Simulation summary

1. AlB2-type NbB2 (P6/mmm): GGA-PBEsol density of electronic states g(E) within roughly 0.2 eV on either side of the Fermi level 0.337 states/eV per atom, average vF 8.279 10⁵ m/s
2. Ru1 Si4 Ti1 (R-3m): GGA-PBE density of electronic states g(E) within roughly 0.2 eV on either side of the Fermi level 0.381 states/eV per atom